Calculated properties

* CdGe<sub>2</sub>As<sub>2</sub> (space group R-3m): rev-vdW-DF2 formation energy 0.01 eV per atom
* niobium dioxide (NbO<sub>2</sub>) (space group Cm): r²SCAN density of states within about 0.4 eV of the Fermi level 0.438 states/eV per atom
* gadolinium niobate (GdNbO<sub>4</sub>) (space group I4<sub>1</sub>/amd): PBEsol lowest optical phonon at the zone centre (negative if imaginary) 79.46 cm⁻¹
* Cd<sub>7</sub>S<sub>6</sub>Se (space group R3m): HSE06 calculated smallest direct gap 1.685 eV
* Li3RhO4 (space group Cmmm), +2% biaxial strain in the (010) plane: LDA largest spin moment on one atom 0.919 μB
* GaAl3N3As (space group P3m1), -1.6% biaxial strain in the (0001) plane: PBEsol density of states within about 0.2 eV of the Fermi level 0.207 states/eV per atom, mean in-plane stress, positive in tension -3.165 GPa
* In<sub>2</sub>BP<sub>3</sub> (space group I-4m2): SOGGA elastic constant C44 46.91 GPa, Poisson's ratio (Hill average) 0.309, Vickers hardness (empirical estimate) 5.852 GPa, longitudinal speed of sound in a polycrystal 5.485 km/s, transverse speed of sound in a polycrystal 2.886 km/s, elastic Debye temperature 355.0 K
* TiMo<sub>2</sub>Nb<sub>3</sub>C<sub>3</sub> (space group R3): r²SCAN volume 13.3 Å³ per atom
* K<sub>2</sub>CuIrH<sub>6</sub> (space group P-3m1): MACE-MPA-0+D3(BJ) (machine-learned potential) bulk modulus 32 GPa
* InB3P3Sb (space group R3m): PET-OMAD-S (machine-learned potential) elastic constant C44 53.41 GPa, Poisson's ratio (Hill average) 0.267, Vickers hardness (empirical estimate) 8.632 GPa, longitudinal speed of sound in a polycrystal 6.191 km/s, transverse speed of sound in a polycrystal 3.489 km/s, elastic Debye temperature 458.6 K
* Y2Se3 (space group R-3c), on the lattice of La2Se3: r²SCAN (remark: without LO-TO splitting) highest zone-center phonon 179 cm⁻¹
* AuGaSn (space group F-43m), on the lattice of NiGaSn: HSE06 calculated band gap 0.00 eV